We ran PBEsol on HSE06 geometries on an As–vacancy defect pair (As_Ga–V_Ga) in GaAs (charge 0, spin 1/2, about C1 symmetry, nucleus: As with 4 Ga at 2.45 to 2.48 Å, 4.05 Å from the atom with the most spin) (remark: probably depends on the cell's size; the isotropic part lacks core polarization; in a test radical the isotropic part was over 25% off the all-electron value) and found that its isotropic ⁷⁵As hyperfine coupling a is 17.6 MHz and its axial ⁷⁵As hyperfine coupling b (A∥ = a + 2b) is 17.5 MHz.